1. MgAg$_6$Zn$_3$ (P2$_1$/m): r²SCAN average Bader volume per Mg atom 6.2 Å3, average Bader volume per Ag atom 19.5 Å3, average Bader volume per Zn atom 13.3 Å3
2. Pb2Cu2Cl7 (C2/m): r²SCAN+rVV10 shifted to the HSE06 gap index of refraction at 11° to the a-axis for a wavelength of 589 nm 0.01, index of refraction at 589 nm for light polarized 20° from the c-axis 1.96, refractive index at 589 nm for light polarized along b 1.97
3. TlAgIrBr$_6$ (P312): r²SCAN+rVV10 heat of formation -0.4 eV atom⁻¹
4. WFePt$_2$ (P4/mmm): r²SCAN normalized volume derivative of the magnetic moment, (V/M)(dM/dV) 0.37, bulk modulus −V(∂P/∂V) 252 GPa
5. Ni2Ru2Rh (C2/m): r²SCAN DOS at E$_F$ 1.06 per eV per atom
6. Mg$_2$Rh$_5$Ge (Pbam): r²SCAN interband contribution to ε$_2$ at 3 eV 12, interband contribution to ε$_2$ at 5 eV 5.1
7. Sc6Co5 (Immm): r²SCAN modulus of elasticity in shear 49.8 GPa, E-modulus 126 GPa, Poisson ratio 0.26, mass per unit volume 5.13 g/cm^3, bulk modulus −V(∂P/∂V) 87.8 GPa, A^U 0.83
8. Cs$_2$GeI$_4$ (I4/mmm): HSE06 theoretical VBM–CBM gap 1.4 eV